Calculated properties

Al2CS (space group I-42d, tetragonal) was studied in HSE06 hybrid DFT (remark: doubtful), where its directional harmonic mean hole mass ⟨1/mh*⟩⁻¹ equals 0.492 m0.
Within r2SCAN meta-GGA, Rb2SeCl4I2 (space group I4/mmm) (remark: doubtful) is found to have a directional harmonic mean hole mass ⟨1/mh*⟩⁻¹ of 1.790 m0.
HfLi2Sr2Se5 (space group C2/m, monoclinic) was studied in r2SCAN meta-GGA, where its directional harmonic mean hole mass ⟨1/mh*⟩⁻¹ equals 0.498 m0, its isotropic shear modulus μ (Hill approximation) equals 25.33 GPa, its E_VRH equals 63.48 GPa, its ν (Hill average) equals 0.253 and its longitudinal sound speed in the polycrystalline material equals 3.851 km s⁻¹.
Within DFT (PBEsol), CaCs2ClI3 (space group Immm, orthorhombic) (remark: doubtful) is found to have a directional harmonic mean hole mass ⟨1/mh*⟩⁻¹ of 1.420 m0.
InScN2 (space group C2/m, monoclinic) was studied in r2SCAN meta-GGA (remark: doubtful), where its directional harmonic mean hole mass ⟨1/mh*⟩⁻¹ equals 0.612 m0.
Within DFT-LDA, Al4P2AsSb (space group P3m1, trigonal) is found to have a directional harmonic mean hole mass ⟨1/mh*⟩⁻¹ of 0.273 m0.
Hg6SeS5 (space group P1, triclinic) was studied in DFT-LDA, where its directional harmonic mean hole mass ⟨1/mh*⟩⁻¹ equals 0.900 m0 and its mixing enthalpy with respect to P3221 HgSe and P3221 HgS equals 3.319 meV per atom.
Within r2SCAN meta-GGA, Ge2CdS2Te (space group P3m1) is found to have a directional harmonic mean hole mass ⟨1/mh*⟩⁻¹ of 0.347 m0, an elastic tensor component C11 of 82.22 GPa, an elastic tensor component C12 of 34.07 GPa, an elastic tensor component C13 of 10.68 GPa and an elastic tensor component C33 of 28.57 GPa.
Zn3BeS4 (space group I-42m, tetragonal) was studied in mBJ, where its directional harmonic mean hole mass ⟨1/mh*⟩⁻¹ equals 0.575 m0.
Sn3SeS5 (space group R3, rhombohedral) was studied in optPBE-vdW, where its directional harmonic mean hole mass ⟨1/mh*⟩⁻¹ equals 1.085 m0.
Hg2Zn2SeS3 (space group P1, triclinic) was studied in DFT (PBEsol), where its directional harmonic mean hole mass ⟨1/mh*⟩⁻¹ equals 0.331 m0, its isotropic shear modulus μ (Hill approximation) equals 17.19 GPa, its E_VRH equals 45.55 GPa, its ν (Hill average) equals 0.325 and its longitudinal sound speed in the polycrystalline material equals 3.185 km s⁻¹.
CuAl3P2Se2 (space group P-4m2) was studied in r2SCAN meta-GGA, where its directional harmonic mean hole mass ⟨1/mh*⟩⁻¹ equals 0.672 m0, its isotropic shear modulus μ (Hill approximation) equals 38.60 GPa, its E_VRH equals 99.74 GPa, its elastic tensor component C11 equals 146.1 GPa and its elastic tensor component C12 equals 33.15 GPa.